Calculated properties

monoclinic GeLi₂RaSe₃Te (space group Cm)
functional: HSE
E_mix (ref. Li₂RaGeSe₄ and Li₂RaGeTe₄, both I-42m): 10.43 meV atom⁻¹